formula & symmetry & case & theory & result \\
\hline
Au4Ag3Al(110) & P4/mmm & 8.4 Å film & r²SCAN & E_vac − EF 4.59 eV \\
Au7Zn & Fm-3m & - & WC & near-Fermi-level density of states (DOS, window half-width ≈ 0.4 eV) 0.306 states/eV per atom \\